Crystal; System; Functional; Remark; Intrinsic-atomic-orbital (IAO) charge of Ge (ground state) [e]
GeO2/Ge(001); "Ge atom (bonded to 3 O at 1.88 to 1.92 Å; 1.6 Å from the defect's centre; 5.1 Å into the amorphous GeO2 from the interface) at an O vacancy (charge 0; 4.9 Å into the amorphous GeO2 from the interface) in a stack"; HSE06; "one small model of the interface; atoms move off their sites"; 0.82